GeSiTe$_{3}$ (P-31m, No. 162), germanium–silicon anti-site defect pair, charge: 0
functional: r2SCAN+rVV10
swap energy ΔE$_{swap}$ for two nearby atoms: 0.34 eV

calcium copper phosphide (CaCu$_{4}$P$_{2}$) (P4$_{2}$/mnm, No. 136), calcium–copper anti-site defect pair, charge: 0
functional: r2SCAN meta-GGA
swap energy ΔE$_{swap}$ for two nearby atoms: 3.85 eV

antifluorite magnesium germanide, germanium–magnesium anti-site defect pair, charge: 0
functional: r2SCAN meta-GGA
swap energy ΔE$_{swap}$ for two nearby atoms: 4.65 eV

NdZn$_{11}$ intermetallic (I4$_{1}$/amd, No. 141), neodymium–zinc anti-site defect pair, charge: 0
functional: r2SCAN meta-GGA
remark: ends as another defect, in which an exchanged atom lies far from the site that it was given
swap energy ΔE$_{swap}$ for two nearby atoms: 3.50 eV

brannerite-type zinc metavanadate, vanadium–zinc anti-site defect pair, charge: 0
functional: r2SCAN meta-GGA
swap energy ΔE$_{swap}$ for two nearby atoms: 2.34 eV

molybdenum selenide (Mo$_{15}$Se$_{19}$) (P6$_{3}$/m, No. 176), molybdenum–selenium anti-site defect pair, charge: 0
functional: r2SCAN meta-GGA
remark: ends as another defect, in which an exchanged atom lies far from the site that it was given
swap energy ΔE$_{swap}$ for two nearby atoms: 3.77 eV

Ag$_{6}$Au intermetallic (R-3m, No. 166), silver–gold anti-site defect pair, charge: 0
functional: r2SCAN meta-GGA
swap energy ΔE$_{swap}$ for two nearby atoms: 0.01 eV

rhombohedral Mn$_{5}$Al$_{8}$, aluminum–manganese anti-site defect pair, charge: 0
functional: r2SCAN meta-GGA
swap energy ΔE$_{swap}$ for two nearby atoms: -1.41 eV

orthorhombic ruthenium ditelluride, ruthenium–tellurium anti-site defect pair, charge: 0
functional: r2SCAN meta-GGA
swap energy ΔE$_{swap}$ for two nearby atoms: 4.94 eV

Cs$_{5}$Sr intermetallic (Cmmm, No. 65), cesium–strontium anti-site defect pair, charge: 0
functional: r2SCAN meta-GGA
swap energy ΔE$_{swap}$ for two nearby atoms: -0.13 eV